Computed values

| formula | space group | system | functional | remark | top zone-centre optical mode [cm⁻¹] |
|---|---|---|---|---|---|
| ordered CdS<sub>0.75</sub>Se<sub>0.25</sub> | P3m1 | - | DFT-PBE | without LO-TO splitting | 277 |
| SnGeO4 | Cmmm | at 2.5 GPa | DFT-PBE | without LO-TO splitting | 773 |